Calculated properties

At the rev-vdW-DF2 level, Cl adatom on Al/Ni-terminated NiAl(110) pre-dosed with CH3 at 7.5 nm⁻² (A = 0.94 nm²) (remark: the layer has a lower arrangement that the search missed) shows a minimum adsorbate–surface Cl–Al distance of 2.26 Å.